rev-vdW-DF2//r²SCAN+rVV10 run on amorphous SiO2 with 4.1 OH per nm², reaction O-[C3H9Si]* + MoOF4 → O-MoOF3* + [C3H9Si]F at a full inhibitor layer of (dimethylamino)trimethylsilane (bound by SiMe3(NMe2) + H* → SiC3H9* + C2H7N; 2.8 per nm²), 1.45 nm² cell (remark: not checked against measurements; an unconfirmed saddle; one patch of a glass that a learned potential made; the slab has a lower form) finished: transition-state energy relative to the separated reactants = 0.83 eV, activation energy from the adsorbed state = 1.22 eV
rev-vdW-DF2//r²SCAN+rVV10 run on bare Ru(0001) slab, reaction Ta(NMe2)5 → C10H29N5Ta* + H* (by C-H scission; Ta(NMe2)5 = pentakis(dimethylamido)tantalum) at a full inhibitor layer of (dimethylamino)trimethylsilane (bound by SiMe3(NMe2) → SiC5H14N* + ½ H2; 1.9 per nm²), less one molecule per cell,, supercell area of 1.57 nm² (remark: not checked against measurements) finished: transition-state energy relative to the separated reactants = -0.33 eV, activation energy from the adsorbed state = 0.84 eV, ETS(inhibited) − ETS(uninhibited), each at its best site = 1.13 eV, reaction energy from the separated reactants to the adsorbed products = -1.34 eV
optB88-vdW//r²SCAN+rVV10 run on amorphous Si3N4 with 4.3 NH2 and 4.3 NH per nm², reaction [C4H10O3Si]H* + Ru(EtCp)2 → [C4H10O3Si]Ru(EtCp)* + EtCpH (Ru(EtCp)2 = bis(ethylcyclopentadienyl)ruthenium) at a full inhibitor layer of butyltrihydroxysilane (bound by Si(nBu)(OH)3 + NH2* → SiC4H11O3* + NH3; 3.4 per nm²), 1.16 nm² cell (remark: not checked against measurements; its edge-sharing tetrahedra may be unusually reactive; one patch of a glass that a learned potential made; the slab has a lower form) finished: transition-state energy relative to the separated reactants = 1.81 eV, activation energy from the adsorbed state = 3.05 eV, reaction energy from the separated reactants to the adsorbed products = 1.09 eV, reaction energy from the separated reactants to the separated products = 1.90 eV